Simulation summary

CaYPS (space group P4/mmm), keeping the CaYAsS lattice / PBEsol / elastic stiffness coefficient c<sub>44</sub>: 41.60 GPa
HgZn3S3Se (space group P3m1) / PBE / elastic stiffness coefficient c<sub>44</sub>: 20.64 GPa / ν<sub>H</sub>: 0.317 / longitudinal sound speed in the polycrystalline material: 4.195 km/s / shear sound speed (polycrystalline): 2.171 km/s / Debye temperature Θ<sub>D</sub> from the average sound velocity: 256.2 K
TiAgAl (space group P3m1) / EAM (force field) / elastic stiffness coefficient c<sub>44</sub>: 16.10 GPa / ν<sub>H</sub>: 0.378 / longitudinal sound speed in the polycrystalline material: 4.465 km/s / shear sound speed (polycrystalline): 1.979 km/s / Debye temperature Θ<sub>D</sub> from the average sound velocity: 256.7 K
Cu3Au-type MnNi<sub>3</sub> / PBE / elastic stiffness coefficient c<sub>44</sub>: 130.7 GPa / maximum site-projected spin moment: 3.241 μ_B [experimental value: ordered moment 3.18 μB (for Mn, ordered alloy, average Mn moment)]
Ti<sub>2</sub>PtNiSn<sub>2</sub> (space group R3m) / MACE-MPA-0 (machine-learned potential) / elastic stiffness coefficient c<sub>44</sub>: 53.00 GPa
NaFeSn (space group P63/mmc) / SevenNet-0 (machine-learned potential) (remark: not the ground state) / elastic stiffness coefficient c<sub>44</sub>: 11.79 GPa / ν<sub>H</sub>: 0.305 / longitudinal sound speed in the polycrystalline material: 3.581 km/s / shear sound speed (polycrystalline): 1.898 km/s / Debye temperature Θ<sub>D</sub> from the average sound velocity: 232.0 K
SrMg<sub>4</sub>Hf (space group P-6m2) / SevenNet-l3i5 (machine-learned potential) / elastic stiffness coefficient c<sub>44</sub>: 13.11 GPa
Na<sub>6</sub>PBi (space group P-6m2) / SevenNet-0 (machine-learned potential) / elastic stiffness coefficient c<sub>44</sub>: 7.42 GPa / ν<sub>H</sub>: 0.341 / longitudinal sound speed in the polycrystalline material: 3.105 km/s / shear sound speed (polycrystalline): 1.527 km/s / Debye temperature Θ<sub>D</sub> from the average sound velocity: 168.4 K
LiSr<sub>3</sub>TaO<sub>6</sub> (space group R-3c) / SevenNet-l3i5 (machine-learned potential) / elastic stiffness coefficient c<sub>44</sub>: 42.90 GPa / ν<sub>H</sub>: 0.280 / longitudinal sound speed in the polycrystalline material: 5.237 km/s / shear sound speed (polycrystalline): 2.895 km/s / Debye temperature Θ<sub>D</sub> from the average sound velocity: 393.5 K
CdZn3S4 (space group P3m1) / PET-MAD-S 1.6 (machine-learned potential) / elastic stiffness coefficient c<sub>44</sub>: 21.75 GPa
GaBP<sub>2</sub> (space group P-4m2) / PET-OMAD-S (machine-learned potential) / elastic stiffness coefficient c<sub>44</sub>: 86.61 GPa / ν<sub>H</sub>: 0.245 / Vickers hardness predicted by an empirical model: 10.63 GPa / longitudinal sound speed in the polycrystalline material: 7.372 km/s / shear sound speed (polycrystalline): 4.284 km/s / Debye temperature Θ<sub>D</sub> from the average sound velocity: 568.6 K
MgCo6Sn6 (space group P6/mmm) / PET-OMat-S (machine-learned potential) / elastic stiffness coefficient c<sub>44</sub>: 30.01 GPa
ordered HgS0.25Se0.25Te0.5 (space group No. 156) / Stillinger-Weber (force field) / elastic stiffness coefficient c<sub>44</sub>: 15.25 GPa / ν<sub>H</sub>: 0.350 / longitudinal sound speed in the polycrystalline material: 2.946 km/s / shear sound speed (polycrystalline): 1.416 km/s / Debye temperature Θ<sub>D</sub> from the average sound velocity: 152.7 K
In3GaTe2Se2 (space group P3m1) / PET-OMAD-S+D3(BJ) (machine-learned potential) / elastic stiffness coefficient c<sub>44</sub>: 9.63 GPa / ν<sub>H</sub>: 0.311
Sn2GeSi5 (space group P-42m) / SevenNet-0 (machine-learned potential) / elastic stiffness coefficient c<sub>44</sub>: 30.09 GPa / ν<sub>H</sub>: 0.320 / Vickers hardness predicted by an empirical model: 4.032 GPa / longitudinal sound speed in the polycrystalline material: 5.068 km/s / shear sound speed (polycrystalline): 2.607 km/s / Debye temperature Θ<sub>D</sub> from the average sound velocity: 302.2 K
CoPtNi6 (space group P4/mmm) / MACE-MPA-0 (machine-learned potential) / elastic stiffness coefficient c<sub>44</sub>: 130.7 GPa / ν<sub>H</sub>: 0.304 / longitudinal sound speed in the polycrystalline material: 5.726 km/s / shear sound speed (polycrystalline): 3.040 km/s / Debye temperature Θ<sub>D</sub> from the average sound velocity: 446.6 K
Ba<sub>2</sub>SrZr<sub>3</sub>O<sub>9</sub> (space group P4/mmm) / SevenNet-l3i5 (machine-learned potential) / elastic stiffness coefficient c<sub>44</sub>: 72.60 GPa / ν<sub>H</sub>: 0.258 / longitudinal sound speed in the polycrystalline material: 6.835 km/s / shear sound speed (polycrystalline): 3.902 km/s / Debye temperature Θ<sub>D</sub> from the average sound velocity: 521.1 K
Ga<sub>2</sub>Al<sub>3</sub>BP<sub>6</sub> (space group P3m1) / PET-OMAD-S (machine-learned potential) / elastic stiffness coefficient c<sub>44</sub>: 38.46 GPa / ν<sub>H</sub>: 0.282 / Vickers hardness predicted by an empirical model: 6.694 GPa / longitudinal sound speed in the polycrystalline material: 6.900 km/s / shear sound speed (polycrystalline): 3.804 km/s / Debye temperature Θ<sub>D</sub> from the average sound velocity: 474.4 K
MgCu<sub>4</sub>S<sub>4</sub>Se (space group R3m) / PET-OMat-S (machine-learned potential) / elastic stiffness coefficient c<sub>44</sub>: 8.84 GPa / ν<sub>H</sub>: 0.412 / longitudinal sound speed in the polycrystalline material: 4.622 km/s / shear sound speed (polycrystalline): 1.785 km/s / Debye temperature Θ<sub>D</sub> from the average sound velocity: 224.7 K
ZrCu<sub>2</sub>Ag (space group Fm-3m) / PBEsol / elastic stiffness coefficient c<sub>44</sub>: 72.36 GPa / ν<sub>H</sub>: 0.366 / longitudinal sound speed in the polycrystalline material: 4.695 km/s / shear sound speed (polycrystalline): 2.161 km/s / Debye temperature Θ<sub>D</sub> from the average sound velocity: 292.3 K
Th<sub>2</sub>Al (space group I4/mcm) / SevenNet-l3i5 (machine-learned potential) / elastic stiffness coefficient c<sub>44</sub>: 25.69 GPa / ν<sub>H</sub>: 0.362 / longitudinal sound speed in the polycrystalline material: 3.237 km/s / shear sound speed (polycrystalline): 1.506 km/s / Debye temperature Θ<sub>D</sub> from the average sound velocity: 165.9 K
InAuSb2 (space group R3m) / PET-OMat-S (machine-learned potential) / elastic stiffness coefficient c<sub>44</sub>: 3.58 GPa / ν<sub>H</sub>: 0.426 / longitudinal sound speed in the polycrystalline material: 2.736 km/s / shear sound speed (polycrystalline): 0.980 km/s / Debye temperature Θ<sub>D</sub> from the average sound velocity: 103.4 K
Mn2CoPtNi12 (space group I4/mmm) / PET-OMat-S (machine-learned potential) / elastic stiffness coefficient c<sub>44</sub>: 124.0 GPa
Ti<sub>3</sub>Mo<sub>3</sub>SiGe<sub>2</sub> (space group P-62m) / PET-OMat-S (machine-learned potential) / elastic stiffness coefficient c<sub>44</sub>: 76.22 GPa